{"formula": "BiFe2AlO6 (bismuth iron aluminum oxide)", "sg": "R3", "xc": "PET-OMat-S (machine-learned potential)", "lowest optical-branch frequency at the BZ center (negative for an imaginary mode) [1/cm]": 113.8}
{"formula": "Co2P (cobalt phosphide)", "sg": "Fm-3m", "case": "+2.25% (001) biaxial strain", "xc": "PET-OMat-S (machine-learned potential)", "lowest optical-branch frequency at the BZ center (negative for an imaginary mode) [1/cm]": 259.0}